First-principles data

Within r²SCAN+SOC, Zr2PtSiGe [I4/m] (fixed Ti2PtSiGe cell) is found to have a density of states within about 0.4 eV of the Fermi level of 0.380 states/eV per atom.
Lu2TiNbO7 [Cm] was studied in PBEsol, where its density of states within about 0.4 eV of the Fermi level equals 0.323 states/eV per atom, its spin polarisation near the Fermi level equals 42.26 % and its largest spin moment on one atom equals 0.425 μB.
ordered MoIn0.5Ga0.5O4 [Imm2] (under +1.5% shear between [001] and [010]) was studied in r2SCAN, where its density of states within about 0.4 eV of the Fermi level equals 0.237 states/eV per atom, its spin polarisation near the Fermi level equals 79.93 %, its largest spin moment on one atom equals 1.233 μB, its energy relative to the unstrained cell equals 0.862 meV/atom and its shear stress equals 1.613 GPa.
Within r2SCAN, CrPd8 [I4/mmm] (spins ferromagnetic) is found to have a density of states within about 0.4 eV of the Fermi level of 1.261 states/eV per atom, a spin polarisation near the Fermi level of 36.27 % and a largest spin moment on one atom of 3.233 μB.
ordered BaMg2Zn0.5Cd0.5Au [P4mm] was studied in r2SCAN (remark: doubtful), where its density of states within about 0.4 eV of the Fermi level equals 0.563 states/eV per atom.
Within PBEsol, Ta3NbW2C3 [P3m1] (P3m1 order with 12% unlike pairs) is found to have a density of states within about 0.4 eV of the Fermi level of 0.348 states/eV per atom, a shear modulus (Hill average) of 155.8 GPa, a Young's modulus (Hill average) of 395.2 GPa, an elastic constant C11 of 510.6 GPa, an elastic constant C12 of 157.8 GPa and an elastic constant C13 of 172.3 GPa.
HfNbS4 [P-3m1] (+2.4% uniaxial strain parallel to [1-100]) was studied in LDA (VWN), where its density of states within about 0.4 eV of the Fermi level equals 0.373 states/eV per atom.
Nb3MoSe2Te6 [P3m1] (-1.5% uniaxial strain along [1-100], other dimensions held) was studied in r²SCAN+rVV10, where its density of states within about 0.4 eV of the Fermi level equals 0.647 states/eV per atom, its energy relative to the unstrained cell equals 2.353 meV/atom and its uniaxial stress, positive in tension equals -1.758 GPa.
InB7P6As2 [P3m1] was studied in rev-vdW-DF2, where its density of states within about 0.4 eV of the Fermi level equals 0.116 states/eV per atom.
Within TM, SiW2AlC2 [P63/mmc] is found to have a density of states within about 0.4 eV of the Fermi level of 0.407 states/eV per atom.
Within SCAN, TiVS2 [P-3m1] is found to have a density of states within about 0.4 eV of the Fermi level of 0.699 states/eV per atom.
Cu3AuIn5Sn3 [Cm] was studied in r2SCAN, where its density of states within about 0.4 eV of the Fermi level equals 0.321 states/eV per atom.